{"compound": "low-density non-crystalline InGaZnO₄ (mass density 4.75 g/cm³)", "system": "In atom (with a share of the trapped electrons; neighbours O at 2.10, 2.26, 2.31, 2.42 and 2.53 Å; nearest metal Zn at 2.70 Å; 2.94 Å from the defect) at interstitial H (charge -1; as a hydroxyl; nearest metals Zn at 2.5 Å, In at 2.9 Å, Ga at 3.3 Å, Ga at 3.4 Å and Zn at 3.6 Å)", "method": "HSE06 ΔSCF on r2SCAN geometries", "remark": "not checked against measurements; a learned potential made the glass; it may ionize in a larger cell; metals trap two of the electrons, and in HSE06 such forms are almost never as stable as charge +1; without the cell's charged background, about 0.2 eV higher per unit of positive charge", "core-level In 3d binding-energy shift (relative to its element's mean in the defect-free film) [eV]": -0.79}
{"compound": "SiO₂(101) (α-cristobalite, 4.9 single Si-OH/nm²)", "system": "ordered monolayer of the silanetriol C11H24O3Si (O-H* + R-Si(OH)3 → O-Si(OH)2R* + H2O, R = undec-10-enyl), 2.45 molecules per nm², 1 per cell", "method": "BEEF-vdW on rev-vdW-DF2 geometries", "remark": "this kind of calculation missed its lab check; such changes were mostly too negative; the silanes aren't cross-linked", "change in work function on coating (the step in the vacuum level, with no band bending) [eV]": 0.14}
{"compound": "outward diffusion of N at the Si-terminated IrSi(011) surface", "system": "axes b < a < c, 1.3 N atoms/nm², from its most stable site up to 2.15 Å deep to that on the surface", "method": "BEEF-vdW on rescaled rev-vdW-DF2 geometries", "remark": "not checked against measurements; a whole plane shifted sideways, so it may depend on the slab's size", "overall barrier (without zero-point energy) [eV]": 0.70}
{"compound": "180° polarization domain wall on (101̄0) in wurtzite-structure Al₀.₈₃₃Zn₀.₀₈₃Ti₀.₀₈₃N", "system": "the zigzag inversion boundary IDB*, one random arrangement of 216 sites", "method": "r2SCAN on r2SCAN+rVV10 geometries", "remark": "not checked against measurements", "wall energy [mJ/m²]": 224, "mean barrier for the wall to move one step, held flat [mJ/m²]": 393}
{"compound": "NaCl-type YTe", "system": "r2SCAN structure", "method": "DFT-HSE06", "remark": "without dispersion, so weakly bound layers or chains may lie too far apart; the lattice has imaginary phonons at 295 K in one or more functionals", "mean Fermi velocity [×10⁵ m/s]": 9.31}
{"compound": "amorphous gallium zinc oxide with an atomic Ga:Zn ratio of 2:1", "system": "Ga atom (bonded to 4 O; 3.55 Å from the defect) at an O vacancy holding one H (charge -1; as H on metal; the missing O was bonded to 3 Ga; nearest metals Ga at 1.9 Å, Ga at 1.9 Å, Ga at 2.3 Å, Zn at 3.2 Å and Ga at 3.3 Å)", "method": "DFT-r2SCAN", "remark": "such values missed their lab check; a learned potential made the glass; metals trap two of the electrons, and in HSE06 such forms are almost never as stable as charge +1", "quadrupole coupling C_Q of ⁷¹Ga [MHz]": 21.9, "field-gradient asymmetry η": 0.28}
{"compound": "reaction 1/3 [MoF5]3(g) + 5 HCOOH(g) → Mo(s) + 5 CO2(g) + 5/2 H2(g) + 5 HF(g)", "method": "ωB97M-V with measured sublimation enthalpies", "remark": "this method missed its lab check", "reaction enthalpy at 298 K [eV]": -0.15}
{"compound": "monoclinic HfO₂", "system": "N in an interstitial position paired with H in an interstitial position, net spin 1 μB at charge +1 and 0 μB at charge 0, in a metastable form at charge +1", "method": "HISS", "remark": "one charge is never the lowest (negative U); such values missed their lab check", "vertical emission energy if radiative (electron capture at charge +1) [eV]": 2.70, "vertical photoionization energy (electron release from charge 0) [eV]": 6.32}